Calculated properties

| compound | space group | theory | result |
|---|---|---|---|
| CaGeF6 | Fm-3m | DFT (r2SCAN) | formation energy -3.29 eV atom⁻¹ |
| GaMo4Se8 | R3m | DFT (r2SCAN) | nearest-neighbour Ga–Se distance 2.42 Å; nearest-neighbour Mo–Se distance 2.45 Å |